At the RPBE level, the (001) surface of W3GaAl3Ge2 [C2] (slab: large) shows a DFT (RPBE) adsorption energy for F* of -1.23 eV.
At the RPBE level, Ta5Nb2W5 [C2/m] (slab: large) shows a DFT (RPBE) adsorption energy for F* of -1.448 eV.
According to RPBE, the (10-14) surface of La2NF [R-3m] (slab: large) has a DFT (RPBE) adsorption energy for F* of -2.76 eV.
According to RPBE, the (110) surface of TiNb4Mo3 [Im-3m] (slab: large) has a DFT (RPBE) adsorption energy for F* of -1.91 eV.
At the RPBE level, the (110) HfTiRu2 surface [P4/mmm] (slab: large) shows a DFT (RPBE) adsorption energy for F* of -1.73 eV.
According to RPBE, the (114) ZrNi2Al5 surface [I4/mmm] (slab: large) has a DFT (RPBE) adsorption energy for F* of -1.43 eV.
According to RPBE, the (0001) Hf2PbC MAX phase surface (slab: large) has a DFT (RPBE) adsorption energy for F* of -2.63 eV.
According to RPBE, the (110) bcc W surface (slab: large) has a DFT (RPBE) adsorption energy for F* of -0.957 eV.
At the RPBE level, the (130) surface of Ti3ZnO [Cmcm] (slab: large) shows a DFT (RPBE) adsorption energy for F* of -2.159 eV.